At the r²SCAN+rVV10 level, the reaction O-SiMe3* + Ti(OiPr)4 → O-Ti(OiPr)3* + SiMe3(OiPr) (inhibitor's displacement; following O-H* + SiMe3(NMe2) → O-SiMe3* + HNMe2; the grafted Si is bonded to one O of the surface) on low-cristobalite SiO2(101) with 4.9 single silanol groups per square nanometre (surface supercell of 1.63 nm²) shows a R(Ti-O) in the transition-state geometry, new bond of 3.39 Å, a R(Si-O) in the transition-state geometry, new bond of 1.78 Å, a d(Si–O) at the TS (bond cleaved) of 2.36 Å, a d(Ti–O) at the TS (bond cleaved) of 2.00 Å and a νi(TS), lower bound of 92 cm-1.